Calculated properties

formula  symmetry  system  functional  remark  formation enthalpy [eV]
rhombohedral Rb4KH5  No. 166  neutral interstitial K (K_i), pure-element reservoirs, 40-atom supercell  DFT (r2SCAN)  -  2.4
RbAuS2O8  P-1  neutral H interstitial, 36-atom cell, from the pure elements  DFT (r2SCAN)  -  -0.4
TiCu2Al  P2/m  neutral Al-on-Cu antisite (next to 4 Al, 6 Cu and 2 Ti), 36-atom cell, from the pure elements  r²SCAN+rVV10  doubtful: it includes the strain energy of another functional's geometry  -0.6
monoclinic PdAgCu4Sn2  No. 6  neutral Sn-on-Cu antisite defect (Sn_Cu) (site 1 of 4), pure-element reservoirs, 32-atom supercell  optPBE-vdW  doubtful: it includes the strain energy of another functional's geometry  1.2